DFT results

Formula, Symmetry, System, experimental value, Functional, Remark, Result
Pb2Mn, "I4/mcm, #140", -, -, DFT-LDA, not the ground state, density of states within about 0.4 eV of the Fermi level 0.855 states/eV per atom; spin polarisation near the Fermi level -36.65 %; largest spin moment on one atom 3.441 μB; shear modulus (Hill average) 27.95 GPa; Young's modulus (Hill average) 70.98 GPa; elastic constant C11 88.73 GPa
GaLaAlCa, "F-43m, #216", -, -, vdW-DF-C09, -, volume 25.7 Å³ per atom
K2NaCl3, "I4/mmm, #139", -, -, DFT-LDA, -, volume 25.8 Å³ per atom
MoSi2-type Au2Al, I4/mmm, +1.6% uniaxial strain along [110], -, DFT (r2SCAN), -, mean transverse strain -0.538 %
SnAgIn, P4/nmm, -, -, hybrid DFT (HSE06), doubtful: it includes the strain energy of another functional's geometry, energy of formation 0.07 eV per atom
SnSi3O8, "Cmmm, #65", -, -, hybrid DFT (HSE06), -, computed smallest direct gap 5.515 eV
Ni3Ta, "Pm-3m, #221", -, -, DFT (r2SCAN), -, energy of formation -0.16 eV per atom
lead tetrafluorostannate, "Amm2, #38", -, -, hybrid DFT (HSE06), doubtful: it relaxed to a cell whose proportions differ from the given one's by over 8%, highest zone-centre vibration of the computed cell 365.5 cm⁻¹
magnesium carbodiimide, "R-3m, #166", under uniaxial strain of +2% in the [0001] direction, -, PET-MAD-S 1.6 (machine-learned potential), -, mean lattice thermal conductivity at 300 K 24.12 W/(m K); lattice thermal conductivity across the c axis at 300 K 22.00 W/(m K); lattice thermal conductivity along the c axis at 300 K 28.34 W/(m K); mean lattice thermal conductivity at 300 K with a single isotope of each element 25.06 W/(m K)
NbMn4Al, F-43m, -, -, DFT-LDA, doubtful, volume 11.9 Å³ per atom
Mg3HgTeSe3, "Amm2, #38", -, -, DFT (r2SCAN), -, hole mass (harmonic mean over directions) 0.318 m_e; highest zone-centre vibration of the computed cell 303.4 cm⁻¹; energy of mixing from HgMg3Te4 and HgMg3Se4 in the Amm2 structure 0.634 meV/atom
alpha-SnO, P4/nmm, "-3% uniaxial strain along [110], other dimensions held", unstrained SnO (P4/nmm): band gap = 0.7 eV, HSE06+D3(BJ), -, computed band gap 0.00 eV